Simulation summary

crystal & symmetry & case & functional & remark & result \\
\hline
IrH(PF3)3(ads) on CO-precovered Ir(111) with a CO areal density of 5.6 × 10^14 cm⁻² & - & lateral cell area: 1.61 nm² & optB88-vdW//rev-vdW-DF2 & the same calculation in rev-vdW-DF2 missed its lab check on clean surfaces & formation energy taking Ir(s), HF(g), PH3(g) and H2(g) as the reference states -8.17 eV; change in adsorption energy relative to the clean surface (positive = weaker binding) 0.54 eV \\
electron-attachment-induced cleavage of vapor-phase SiFBrI into neutral SiFI and the atomic bromine anion & - & - & CCSD(T)//ωB97X-D3(BJ) & not checked against measurements & thermodynamic threshold (T = 0 K) -1.18 eV \\
the gas-phase ion-pair formation e⁻ + HONO → N(OH)⁺ + O⁻ + e⁻ & - & parent molecule: nitrous acid & B2GP-PLYP-D3(BJ)//ωB97X-D3(BJ) & not checked against measurements & thermodynamic threshold (T = 0 K) 13.74 eV \\
amorphous phase of Sc2O3 & - & reaction Sc-O + H2O → Sc-OH + H-O of one molecule with one Sc-O bond, one typical reaction site, bond length 2.31 Å, first shell of the attacked Sc: 7 O, of the leaving O: 4 Sc at 90°, 100° and 132° to the bond & r2SCAN+rVV10 & this method missed its lab check on reaction energies; a learned potential made the glass; other bonds change too; the search is unsure in glasses with a metal & G(products) − G(reactants) at 25 °C with each gas at 1 bar 1.79 eV; G(products) − G(reactants) at 400 °C with each gas at 1 bar 2.47 eV; G(products) − G(reactants) at 900 °C with each gas at 1 bar 3.34 eV \\
the aqueous cleavage of the Si-C bond of Si(OH)3-CH2SiH3 (a cluster model of SiC or SiCO) by F⁻ & - & 3 further explicit waters, etchant at 1 mol/L, associative path & LC-ωPBE-D3(BJ)/SMD//B3LYP-D4 & this method missed its lab check & ΔG‡ at 25 °C (maximum rise in G from the reactants or any prior minimum) 155.9 kJ/mol; log10 of the per-bond transition state theory rate in s⁻¹ at 25 °C in 1 M etchant -14.5 \\
Si(111), with one CH3 on each top Si atom & - & etch step (*Si)3Si(CH3) + HF(g) → (*Si)3SiF + CH4(g) (HF replacing CH3), 1.15 nm² cell & transition-state theory on HSE06-D3(BJ)//r2SCAN+rVV10 with a CCSD(T) cluster correction & r2SCAN+rVV10 missed its lab check on barriers & log10 of the forward rate per vacant site (s⁻¹) from the gas at a reactant partial pressure of 1 Torr and 25 °C -33.8; log10 of the forward rate per vacant site (s⁻¹) from the gas at a reactant partial pressure of 1 Torr and 250 °C -18.0; log10 of the forward rate per vacant site (s⁻¹) from the gas at a reactant partial pressure of 1 Torr and 600 °C -9.5 \\
CH3N(CH3)CH2C(CH3)(O)O_ads on copper (111) & - & - & rev-vdW-DF2 & this method missed its lab check & formation energy relative to CH4(g), NH3(g), H2O(g) and H2(g) 4.79 eV \\
molybdenum (Mo) & Im-3m & free-standing 0.47 nm diameter [111] nanowire, periodic cell containing 3 atoms & r2SCAN & - & fractional coordination loss 1 − ⟨Z⟩/Z_bulk of the ideal cut (neighbors within 3.28 Å) 57 %; share of atoms with fewer nearest neighbours than in the bulk (ideal cut) 100 % \\
amorphous In-Ga-Zn-O (In:Ga:Zn = 3:1:1) & - & Ga atom (bonded to 4 O at 1.80 to 1.94 Å), sample 3, generated by quenching, no defect introduced & LAK on r2SCAN geometries & such values missed their lab check; a learned potential made the glass & C_Q (e²qQ/h) of ⁷¹Ga 19.4 MHz \\
Mg-substituted ZnO in the layered hexagonal phase, kept flat, with Mg at 33.3% cation-site occupancy & - & +3% biaxial strain relative to the wurtzite phase's (0001) plane, one Zn32Mg16O48 SQS cell & PBEsol & the same calculation in HSE06 missed its lab check & calculated electronic band gap (counting any defect levels) 1.66 eV \\
In2O3 (amorphous) & - & O atom (bonded to 4 In; 3.27 Å from the defect) at an O vacancy (charge +2; the missing O was bonded to 3 In; nearest metals In at 2.5 Å, In at 2.7 Å, In at 2.8 Å, In at 2.9 Å and In at 3.6 Å) & r2SCAN & such values missed their lab check; a learned potential made the glass & ¹⁷O QCC (C_Q) -2.14 MHz; asymmetry parameter of the nuclear quadrupole interaction 0.34 \\
InGaZnO4 (amorphous, bare surface) & - & surface Ga atom (bonded to 4 O, and to N of the adsorbate; 1.8 Å below the adsorbate-free surface's top heavy atom) beside intact adsorbed Ti(NMe2)4, θ = 0.86 nm⁻² & PBEsol ΔSCF on r2SCAN+rVV10 geometries & its lab check passed, but had no case like this; one small patch, and a learned potential made the glass; its calibration, in a metal, may not carry over; at best metastable, as a reacted form is lower & binding energy E_b of the gallium 2p3/2 level with respect to the vacuum level of the surface without adsorbates (calibrated to one measured line) 1122.50 eV \\
Hf adatom on a free-standing 1H-TaS2 monolayer containing a single top-layer S vacancy & - & at the site where it settles coming from above & rev-vdW-DF2 & the same calculation in r2SCAN+rVV10 missed its lab check & atom height above the monolayer mid-plane 2.18 Å \\
regular Si-O bond near the interface of nitrided SiO2 on 4H-SiC(11-20) & - & 0.7 Å into the amorphous SiO2 from interface 1, total charge 0, reaction: Si-O + H2O → Si-OH + H-O & r2SCAN+rVV10 & one path at one site in one model; may include a change elsewhere in the stack; not checked against measurements & initial-state energy relative to the isolated neutral site and gas-phase H2O 0.42 eV; transition-state energy relative to the isolated neutral site and gas-phase H2O 1.66 eV; energy of the final state with respect to the neutral site plus free H2O 1.35 eV \\
dissociative (e,2e) reaction of gas-phase C2F4 leading to neutral C2F3 and the F⁺ ion & - & parent molecule: tetrafluoroethylene & ωB97M-V//ωB97X-D3(BJ) & - & thermodynamic threshold (T = 0 K) 22.93 eV \\
clean Si(001)-2×1 with its top two layers of Ge & - & reaction GeH4(g) → GeH3* + H* (dissociative adsorption) at the two atoms of one dimer (bare Ge and bare Ge), lateral cell area of 2.36 nm² & HSE06-D3(BJ)//r2SCAN+rVV10 & not checked against measurements & adsorption energy of the reactant before it reacts (negative values mean binding) -0.46 eV; reaction energy relative to the separated reactants -1.74 eV \\